Simulation summary

Q: What does HISS+SOC give for HgBi2(10-10) [#164] (7.8 Å thin film)?
A: The work function is 4.15 eV.

Q: What does HSE06 hybrid DFT give for a (100) slab of Sr2IrO3 (approximately 7 Å thick, indexed in the unit cell of the ordered structure)?
A: The work function is 2.07 eV.

Task: estimate the DFT-LDA result for a free-standing 2D crystal of MnAsSe4 [#12] (2L).
Answer: work function 5.71 eV

Q: What does DFT (PBEsol) give for MgLaPdAg(11-20) [#160] (7.0 Å thin film)?
A: The work function is 3.52 eV.

Task: estimate the HSE06 hybrid DFT result for the (001) surface of FePt2 [I41/amd] (11.5 Å film) (remark: doubtful: the cells may be in different spin or electronic states, so their differences needn't come from the stated change).
Answer: work function 4.90 eV

Q: What does HSE06 hybrid DFT give for the (110) surface of ZrRuFeSn [F-43m] (6.7 Å film) (remark: doubtful: this k-mesh is coarse for a metal)?
A: The work function is 4.08 eV.

Task: estimate the DFT (PBEsol) result for TaCo(110) [#63] (8.5 Å thin film).
Answer: work function 4.23 eV

Task: estimate the HSE06 hybrid DFT result for WRu6Al5(010) [#65] (12.7 Å thin film).
Answer: work function 4.73 eV

Task: estimate the r²SCAN+rVV10 result for NiPS(010) [#29] (11.0 Å thin film).
Answer: work function 5.16 eV

Q: What does DFT (PBEsol) give for pyrite-type RhO2(111) (8.3 Å thin film)?
A: The work function is 6.44 eV.

Task: estimate the rVV10 result for the (11-20) surface of CaMg6Y2 [P6/mmm] (13.5 Å film).
Answer: work function 3.78 eV

Task: estimate the r²SCAN+SOC result for LaIrSn3(100) [#107] (11.9 Å thin film).
Answer: work function 4.04 eV